formula & system & theory & remark & thermochemical threshold at 0 K [eV] \\
\hline
the gas-phase dissociative electron attachment e⁻ + SiMe(OMe) → SiMe⁻ + OCH3 & - & r2SCAN-D4//ωB97X-D3(BJ) & not checked against measurements & 3.46 \\
gas-phase reaction e + LaI$_{2}$(OH) → OH⁺ + LaI$_{2}$ + 2e & - & PBE0-D3(BJ)//ωB97X-D3(BJ) & not checked against measurements & 18.32 \\
polar dissociation of an isolated Te(NCO)$_{2}$ molecule to Te(NCO)⁺ and NCO⁻ by electron impact & - & PBE0-D3(BJ)//ωB97X-D3(BJ) & not checked against measurements & 7.75 \\
appearance of H⁺ from gaseous CF₃OCHF₂ under electron impact (co-products: CF₃OCF₂ + 2 e⁻) & parent molecule: difluoromethyl trifluoromethyl ether & ωB97M-V//ωB97X-D3(BJ) & - & 17.91 \\
gas-phase electron-impact dissociative ionization AlFBr + e⁻ → Br⁺ + AlF + 2e⁻ & - & r2SCAN-D4//ωB97X-D3(BJ) & not checked against measurements & 14.40 \\
the gas-phase ion-pair formation e⁻ + MoOBr4 → MoBr4⁺ + O⁻ + e⁻ & - & ωB97M-V//ωB97X-D3(BJ) & not checked against measurements & 11.40 \\
gas-phase ion-pair formation e⁻ + TiCpH2 → TiCpH⁺ + H⁻ + e⁻ & - & ωB97M-V//ωB97X-D3(BJ) & not checked against measurements & 8.27 \\
the gas-phase dissociative ionization e⁻ + HNO → NO + H⁺ + 2 e⁻ & - & B2GP-PLYP-D3(BJ)//ωB97X-D3(BJ) & not checked against measurements & 15.41 \\